First-principles data

formula & system & functional & remark & result \\
\hline
amorphous HfO2 with 6.7 OH per nm² & reaction O-H* + HfCl4 → O-HfCl3* + HCl, 1.19 nm² cell, gas at 10 Pa & transition-state theory on ωB97M-V//r2SCAN+rVV10 & r2SCAN+rVV10 missed its lab check on sticking probabilities; one patch of a glass that a learned potential made & activation energy for reaction out of the adsorbed state from the Arrhenius equation at 250 °C 1.30 eV; decadic logarithm of the rate coefficient in s⁻¹ for reaction out of the adsorbed state at 250 °C 0.0; log k_b (base 10, backward reaction, s⁻¹) at 250 °C 9.0; log10 of the probability of reaction per gas-surface collision at 250 °C 0.0 \\
Si(100)-2×1:H, with a single H on every dimer atom & reaction Mo(PhEt)2 → Mo(PhEt)* + PhEt (with further changes of bonds; Mo(PhEt)2 = bis(ethylbenzene)molybdenum), lateral cell area 1.18 nm², under 10 Pa of gas & transition-state theory on rev-vdW-DF2//r2SCAN+rVV10 & this method missed its lab check on sticking probabilities; a lower path may exist; an electron probably moves on adsorption; crowded by its periodic images; from a constrained structure, not a true saddle; with estimated vibrations & activation energy for reaction out of the adsorbed state from the Arrhenius equation at 250 °C 1.97 eV; decadic logarithm of the rate coefficient in s⁻¹ for reaction out of the adsorbed state at 250 °C -6.7 \\
bare Cu(111) & reaction HfI4 → HfI3* + I* at a full inhibitor layer of 3-hexyne (bound by hexyne → C6H9* + ½ H2; 2.7 per nm²), 1.48 nm² cell, gas at 10 Pa & transition-state theory on rev-vdW-DF2//r2SCAN+rVV10 & not checked against measurements; the inhibitors move aside, over an unknown barrier; with estimated vibrations & activation energy for reaction out of the adsorbed state from the Arrhenius equation at 250 °C 0.29 eV; decadic logarithm of the rate coefficient in s⁻¹ for reaction out of the adsorbed state at 250 °C 10.3; log k_b (base 10, backward reaction, s⁻¹) at 250 °C 11.4; log10 of the forward turnover frequency in s⁻¹ at 250 °C, neglecting the reverse reaction 3.9 \\
amorphous Si3N4 film surface with NH2 and NH site densities of 4.3 and 4.3 nm⁻², respectively & reaction CH3O3S* + H2 → MeSO3H + H* at a full inhibitor layer of methanesulfonic acid (bound by MeSO3H + NH2* → CH3SO3* + NH3; 3.4 per nm²), lateral cell area 1.16 nm², under 10 Pa of gas & transition-state theory on r2SCAN+rVV10 & this method missed its lab check on layers' densities and losses; its edge-sharing tetrahedra may be unusually reactive; one patch of a glass that a learned potential made; the slab has a lower form & activation energy for reaction out of the adsorbed state from the Arrhenius equation at 250 °C 2.09 eV; log10 of the frequency factor for reaction of the adsorbed molecule in s⁻¹ at 250 °C 9.6; decadic logarithm of the rate coefficient in s⁻¹ for reaction out of the adsorbed state at 250 °C -10.6; log k_b (base 10, backward reaction, s⁻¹) at 250 °C 1.4; Arrhenius activation energy for desorption of the gaseous product at 250 °C 0.55 eV; base-10 logarithm of the Arrhenius A factor for release of the gaseous product from the surface, in s⁻¹, at 250 °C 16.1 \\
m-ZrO2(-111) hydroxylated with 4.5 bridging OH nm⁻² & reaction O-H* + Ru(tmm)(CO)3 → O-Ru(CO)3(tmm·H)* (Ru(tmm)(CO)3 = tricarbonyl(trimethylenemethane)ruthenium) at a full inhibitor layer of acetylacetone (enol) (bound by Hacac + OH* → C5H7O2* + H2O; 3.0 per nm²), less one molecule per cell,, lateral cell area 1.33 nm², under 10 Pa of gas & transition-state theory on rev-vdW-DF2//r2SCAN+rVV10 & not checked against measurements; the reference layer relaxed to a lower form; with estimated vibrations & activation energy for reaction out of the adsorbed state from the Arrhenius equation at 250 °C 1.62 eV; decadic logarithm of the rate coefficient in s⁻¹ for reaction out of the adsorbed state at 250 °C -2.4; log k_b (base 10, backward reaction, s⁻¹) at 250 °C 6.3; log10 of the forward turnover frequency in s⁻¹ at 250 °C, neglecting the reverse reaction -12.1 \\
methylated amorphous SiO2 as a model for SiOCH, with 2.8 Si–CH3 nm⁻² and 1.4 OH nm⁻² & reaction O-H* + Ru(PhEt)(Et-chd) → O-Ru(PhEt)(Et-chd·H)* (Ru(PhEt)(Et-chd) = (1-ethyl-1,4-cyclohexadiene)(ethylbenzene)ruthenium) at a full inhibitor layer of acetic acid (bound by AcOH + OH* → C2H3O2* + H2O; 0.7 per nm²), lateral cell area 1.45 nm², under 10 Pa of gas & transition-state theory on ωB97M-V//r2SCAN+rVV10 & not checked against measurements; crowded by its periodic images; one patch of a glass that a learned potential made; the slab may have a lower form; with estimated vibrations & activation energy for reaction out of the adsorbed state from the Arrhenius equation at 250 °C 1.93 eV; decadic logarithm of the rate coefficient in s⁻¹ for reaction out of the adsorbed state at 250 °C -5.9; log10 of the forward turnover frequency in s⁻¹ at 250 °C, neglecting the reverse reaction -13.3 \\
clean (001) surface of C54-type TiSi2 & reaction Ru(tmm)(CO)3 → Ru(CO)3* + tmm* (Ru(tmm)(CO)3 = tricarbonyl(trimethylenemethane)ruthenium), lateral cell area 1.57 nm², under 10 Pa of gas & transition-state theory on rev-vdW-DF2//r2SCAN+rVV10 & this method missed its lab check on sticking probabilities; from a constrained structure, not a true saddle; the slab has a lower form; with estimated vibrations & activation energy for reaction out of the adsorbed state from the Arrhenius equation at 250 °C 0.36 eV; decadic logarithm of the rate coefficient in s⁻¹ for reaction out of the adsorbed state at 250 °C 11.2; log k_b (base 10, backward reaction, s⁻¹) at 250 °C -0.9; log10 of the probability of reaction per gas-surface collision at 250 °C 0.0 \\
bare W(110) & reaction MoCp2H2 → C10H11Mo* + H* (by C-H scission; MoCp2H2 = bis(cyclopentadienyl)dihydridomolybdenum) at a full inhibitor layer of bis(dimethylamino)dimethylsilane (bound by SiMe2(NMe2)2 → SiC4H12N* + C2H6N*; 1.3 per nm²), 1.48 nm² cell, gas at 10 Pa & transition-state theory on optB88-vdW//r2SCAN+rVV10 & not checked against measurements; an unconfirmed saddle; other bonds change too; the inhibitors move aside, over an unknown barrier; the top may be a constrained point on the way into the layer; with estimated vibrations & activation energy for reaction out of the adsorbed state from the Arrhenius equation at 250 °C 1.09 eV; decadic logarithm of the rate coefficient in s⁻¹ for reaction out of the adsorbed state at 250 °C 1.5; log k_b (base 10, backward reaction, s⁻¹) at 250 °C 4.4; log10 of the probability of reaction per gas-surface collision at 250 °C -8.8 \\
amorphous MoO3 with 4.1 OH per nm² (a model of molybdenum's native oxide) & reaction O-H* + MoCl5 → O-MoCl4* + HCl at a full inhibitor layer of ethanol (bound by EtOH + OH* → C2H5O* + H2O; 3.4 per nm²), less one molecule per cell,, 1.46 nm² cell, gas at 10 Pa & transition-state theory on r2SCAN+rVV10 & not checked against measurements; a structure isn't fully relaxed; from a constrained structure, not a true saddle; its electronic state is in doubt; one patch of a glass that a learned potential made; the top may be a constrained point on the way into the layer; with estimated vibrations & activation energy for reaction out of the adsorbed state from the Arrhenius equation at 400 °C 0.83 eV; log10 of the frequency factor for reaction of the adsorbed molecule in s⁻¹ at 400 °C 13.9; decadic logarithm of the rate coefficient in s⁻¹ for reaction out of the adsorbed state at 400 °C 7.7; log k_b (base 10, backward reaction, s⁻¹) at 400 °C 12.5; log10 of the probability of reaction per gas-surface collision at 400 °C -0.1 \\
Si0.5Ge0.5(100)-(2×1) slab with one H adsorbed on each atom of the surface dimers & reaction Mo(CO)6 → Mo(CO)5* + CO, lateral cell area 1.22 nm², under 10 Pa of gas & transition-state theory on r2SCAN+rVV10 & this method missed its lab check on sticking probabilities; one random arrangement of the alloy & activation energy for reaction out of the adsorbed state from the Arrhenius equation at 250 °C 1.37 eV; log10 of the frequency factor for reaction of the adsorbed molecule in s⁻¹ at 250 °C 13.7; decadic logarithm of the rate coefficient in s⁻¹ for reaction out of the adsorbed state at 250 °C 0.5; log k_b (base 10, backward reaction, s⁻¹) at 250 °C 5.1; log10 of the probability of reaction per gas-surface collision at 250 °C -13.0 \\
bare Ge(100), with buckled dimers (p(2×2)) & reaction B2H6 → B2H5* + H*, 1.28 nm² cell, gas at 10 Pa & transition-state theory on optB88-vdW//r2SCAN+rVV10 & r2SCAN+rVV10 missed its lab check on sticking probabilities; a lower path may exist; other bonds change too & activation energy for reaction out of the adsorbed state from the Arrhenius equation at 250 °C 0.64 eV; decadic logarithm of the rate coefficient in s⁻¹ for reaction out of the adsorbed state at 250 °C 6.1; log k_b (base 10, backward reaction, s⁻¹) at 250 °C 1.4; log10 of the forward turnover frequency in s⁻¹ at 250 °C, neglecting the reverse reaction -1.1 \\
fully H-covered 4H-SiC(0001) with one adatom on each top Si site & reaction Si-H* + aniline → Si-NHPh* + H2, lateral cell area 0.98 nm², under 10 Pa of gas & transition-state theory on HSE06-D3(BJ)//r2SCAN+rVV10 & r2SCAN+rVV10 missed its lab check on sticking probabilities; on the hexagonally stacked one of this polytype's two terraces & activation energy for reaction out of the adsorbed state from the Arrhenius equation at 250 °C 1.85 eV; decadic logarithm of the rate coefficient in s⁻¹ for reaction out of the adsorbed state at 250 °C -6.6; log k_b (base 10, backward reaction, s⁻¹) at 250 °C -8.6; log10 of the probability of reaction per gas-surface collision at 250 °C -18.4 \\
clean (100)-oriented TiN surface & reaction RuO4 → RuO3* + O* at a full inhibitor layer of benzotriazole (bound by benzotriazole → C6H4N3* + ½ H2; 5.0 per nm²), less one molecule per cell,, lateral cell area 1.78 nm², under 10 Pa of gas & transition-state theory on optB88-vdW//r2SCAN+rVV10 & not checked against measurements; from a constrained structure, not a true saddle; the adsorbed precursor is ionized, so this holds only at about one per cell; the rate leaves out the wait in a deeper state, so may be far too fast; the top may be a constrained point on the way into the layer; with estimated vibrations & activation energy for reaction out of the adsorbed state from the Arrhenius equation at 250 °C 1.00 eV; decadic logarithm of the rate coefficient in s⁻¹ for reaction out of the adsorbed state at 250 °C 2.4 \\
clean Ru(0001) & reaction Ru(EtCp)2 → C14H17Ru* + H* (by C-H scission; Ru(EtCp)2 = bis(ethylcyclopentadienyl)ruthenium) at a full inhibitor layer of 1,2,4-triazole (bound by triazole → C2H3N3*; 3.8 per nm²), less one molecule per cell,, lateral cell area 1.57 nm², under 10 Pa of gas & transition-state theory on optB88-vdW//r2SCAN+rVV10 & not checked against measurements; with estimated vibrations & activation energy for reaction out of the adsorbed state from the Arrhenius equation at 250 °C 0.53 eV; decadic logarithm of the rate coefficient in s⁻¹ for reaction out of the adsorbed state at 250 °C 7.7; log k_b (base 10, backward reaction, s⁻¹) at 250 °C 6.8; log10 of the probability of reaction per gas-surface collision at 250 °C -0.3 \\
clean Co(0001) & reaction [C2H5O]* + HfCl4 → Cl* + [C2H5O]HfCl3 at a full inhibitor layer of ethanol (bound by EtOH → C2H5O* + ½ H2; 5.4 per nm²), less one molecule per cell,, lateral cell area 1.47 nm², under 10 Pa of gas & transition-state theory on r2SCAN+rVV10 & not checked against measurements; from a constrained structure, not a true saddle; the reference layer relaxed to a lower form; the top may be a constrained point on the way into the layer; with estimated vibrations & activation energy for reaction out of the adsorbed state from the Arrhenius equation at 250 °C 0.34 eV; log10 of the frequency factor for reaction of the adsorbed molecule in s⁻¹ at 250 °C 13.6; decadic logarithm of the rate coefficient in s⁻¹ for reaction out of the adsorbed state at 250 °C 10.4; log10 of the probability of reaction per gas-surface collision at 250 °C -3.7 \\
Cu2O(100) surface bearing 5.6 bridging OH groups per nm², representing the native oxide of copper & reaction [C4H9O3P]H* + Hf(NMe2)4 → [C4H9O3P]Hf(NMe2)3* + HNMe2 (Hf(NMe2)4 = tetrakis(dimethylamido)hafnium) at a full inhibitor layer of butylphosphonic acid (bound by BuPO3H2 + OH* → PC4H10O3* + H2O; 5.6 per nm²), less one molecule per cell,, lateral cell area 1.43 nm², under 10 Pa of gas & transition-state theory on rev-vdW-DF2//r2SCAN+rVV10 & not checked against measurements; a higher saddle may lie on the way; a surface atom is drawn up, over an unknown barrier; from a constrained structure, not a true saddle; includes a rearrangement of the surface; the reference layer relaxed to a lower form; the top may be a constrained point on the way into the layer; with estimated vibrations & activation energy for reaction out of the adsorbed state from the Arrhenius equation at 250 °C 2.49 eV; decadic logarithm of the rate coefficient in s⁻¹ for reaction out of the adsorbed state at 250 °C -14.1; log10 of the probability of reaction per gas-surface collision at 250 °C -28.2 \\
a-Al2O3 with a surface OH coverage of 7.2 per nm² & reaction [C2H3O2]* + WF6 → F* + [C2H3O2]WF5* at a full inhibitor layer of acetic acid (bound by AcOH + OH* → C2H3O2* + H2O; 5.4 per nm²), lateral cell area 1.11 nm², under 10 Pa of gas & transition-state theory on r2SCAN+rVV10 & not checked against measurements; an unconfirmed saddle; one patch of a glass that a learned potential made; other bonds change too; the reference layer relaxed to a lower form; the slab has a lower form; with estimated vibrations & activation energy for reaction out of the adsorbed state from the Arrhenius equation at 400 °C 1.41 eV; log10 of the frequency factor for reaction of the adsorbed molecule in s⁻¹ at 400 °C 13.3; decadic logarithm of the rate coefficient in s⁻¹ for reaction out of the adsorbed state at 400 °C 2.7; log k_b (base 10, backward reaction, s⁻¹) at 400 °C 6.6; log10 of the forward turnover frequency in s⁻¹ at 400 °C, neglecting the reverse reaction -7.6 \\
clean Mo(110) & reaction Ru(tmm)(CO)3 → C7H5O3Ru* + H* (by C-H scission; Ru(tmm)(CO)3 = tricarbonyl(trimethylenemethane)ruthenium) at a full inhibitor layer of butanal (bound by butanal → C4H7O* + ½ H2; 5.9 per nm²), less one molecule per cell,, lateral cell area 1.54 nm², under 10 Pa of gas & transition-state theory on r2SCAN+rVV10 & not checked against measurements; an unconfirmed saddle; the inhibitors move aside, over an unknown barrier; with estimated vibrations & activation energy for reaction out of the adsorbed state from the Arrhenius equation at 250 °C 1.82 eV; log10 of the frequency factor for reaction of the adsorbed molecule in s⁻¹ at 250 °C 10.6; decadic logarithm of the rate coefficient in s⁻¹ for reaction out of the adsorbed state at 250 °C -6.9; log k_b (base 10, backward reaction, s⁻¹) at 250 °C -6.5; log10 of the probability of reaction per gas-surface collision at 250 °C -21.9 \\
hydroxylated w-ZnO(0001) with 5.6 bridging OH nm⁻² & reaction Hf(NMe2)4 → Hf(NMe2)3* + NMe2* (with further changes of bonds; Hf(NMe2)4 = tetrakis(dimethylamido)hafnium), lateral cell area 1.08 nm², under 10 Pa of gas & transition-state theory on r2SCAN+rVV10 & this method missed its lab check on sticking probabilities; crowded by its periodic images; includes a rearrangement of the surface; the polar slab has an unscreened field; the saddle may be that of another motion; with estimated vibrations & activation energy for reaction out of the adsorbed state from the Arrhenius equation at 250 °C 0.47 eV; log10 of the frequency factor for reaction of the adsorbed molecule in s⁻¹ at 250 °C 12.4; decadic logarithm of the rate coefficient in s⁻¹ for reaction out of the adsorbed state at 250 °C 7.8 \\